First-principles data

an O vacancy with added 2 H near the interface of amorphous SiO2 on amorphous InGaZnO4, 2.2 Å into the amorphous InGaZnO4 from interface 1; r²SCAN (remark: one site in one model; one charge is only metastable; the glass itself may hold the carrier; the passivant doesn't stay bonded at the defect; includes a wider rearrangement of the stack; an unsure charge correction; the same calculation in HSE06 missed its lab check); defect level (+4/+2) above EV of a-InGaZnO4 1.97 eV